Computed values

DFT (r2SCAN) predicts that 2H delafossite CuGaO<sub>2</sub> has a formation energy of -1.51 eV per atom.
OFR2 predicts that Rh<sub>2</sub>AlIn [Fm-3m] ((1,1) superlattice) has a density of states within about 0.4 eV of the Fermi level of 0.454 states/eV per atom.
PET-OMAD-S (machine-learned potential) predicts that In2GaAlSb4 [Cm] has an elastic Debye temperature of 222.5 K.
DFT (PBEsol) gives InAl<sub>2</sub>NAs<sub>2</sub> [P3m1] a volume of 20.1 Å³ per atom.
DFT (PBEsol) predicts that NbGeO4 [Cmmm] (1 + 1 superlattice) has a density of states within about 0.4 eV of the Fermi level of 0.212 states/eV per atom.
DFT (PBEsol) gives Ga<sub>2</sub>Se<sub>2</sub>S [I4<sub>1</sub>md] a formation energy of -0.57 eV per atom.
rev-vdW-DF2 gives MnSeS [P3m1] ((3,3) superlattice) a volume of 18.6 Å³ per atom.
DFT (r2SCAN) gives CaScCuSe<sub>3</sub> [P2<sub>1</sub>/m] a formation energy of -1.65 eV per atom.
SevenNet-l3i5 (machine-learned potential) predicts that K<sub>2</sub>RuI<sub>6</sub> [Fm-3m] has a volume of 40.7 Å³ per atom.
DFT (PBEsol) gives FeCoPt<sub>6</sub> [Fm-3m] ((1,1) superlattice) a density of states within about 0.4 eV of the Fermi level of 1.203 states/eV per atom, a spin polarisation near the Fermi level of -41.09 %, a largest spin moment on one atom of 3.129 μB, a magnetocrystalline anisotropy (positive for an easy axis) of 0.000 meV/atom, a magnetocrystalline anisotropy per volume (positive for an easy axis) of 0.000 MJ/m³ and an orbital moment of the most magnetic element of 0.080 μB.
DFT (PBEsol) gives Cu<sub>3</sub>Ni<sub>3</sub>Li<sub>2</sub> [R-3m] ((2,2) superlattice) a formation energy of 0.03 eV per atom.
DFT (PBEsol) gives ZnAsP [I2<sub>1</sub>2<sub>1</sub>2<sub>1</sub>] a formation energy of -0.09 eV per atom.
PET-OMat-S (machine-learned potential) gives Ti<sub>2</sub>CrWMn<sub>2</sub> [P4mm] ((1,1) superlattice) a formation energy of -0.15 eV per atom.
SevenNet-0 (machine-learned potential) predicts that TiGeO<sub>4</sub> [Cmmm] ((1,1) superlattice) has a volume of 10.3 Å³ per atom.
PBEsol+SOC gives U<sub>2</sub>CuNiP<sub>4</sub> [P-4m2] ((1,1) superlattice) a net magnetic moment of 0.32 μB per atom.
PBEsol+D3(BJ) gives CaMgPN<sub>3</sub> [Cm] ((1,1) superlattice) (remark: doubtful: it includes the strain energy of another functional's geometry) a formation energy of -1.11 eV per atom.
mBJ predicts that K<sub>6</sub>OSe<sub>2</sub> [P-3m1] (remark: doubtful) has a hole mass (harmonic mean over directions) of 4.610 m_e.
DFT (r2SCAN) predicts that YLuBiO<sub>2</sub> [Cmme] ((2,2) superlattice) has a formation energy of -2.94 eV per atom.
PBEsol+SOC gives UCo<sub>2</sub>Ni<sub>2</sub>Sn [P-4m2] ((2,2) superlattice) a density of states within about 0.4 eV of the Fermi level of 1.415 states/eV per atom, a largest spin moment on one atom of 0.388 μB and a largest orbital moment on one atom, in size of 0.339 μB.
DFT (r2SCAN) gives KTiO<sub>3</sub> [C2/m] a volume of 12.3 Å³ per atom.
DFT (r2SCAN) predicts that Ni<sub>3</sub>Li [Pm-3m] has a density of states within about 0.4 eV of the Fermi level of 0.880 states/eV per atom, a spin polarisation near the Fermi level of -59.68 % and a largest spin moment on one atom of 0.575 μB.
PET-OMAD-S (machine-learned potential) gives Ta<sub>2</sub>Mo<sub>3</sub>W<sub>3</sub> [Pmmn] ((2,2) superlattice) a formation energy of -0.09 eV per atom.
vdW-DF-cx predicts that LuScNAs [P2/m] (1 + 1 superlattice) has a density of states within about 0.4 eV of the Fermi level of 0.228 states/eV per atom.
DFT (PBEsol) predicts that Cr6SnGe [P-6m2] (1 + 1 superlattice) has a density of states within about 0.4 eV of the Fermi level of 1.231 states/eV per atom.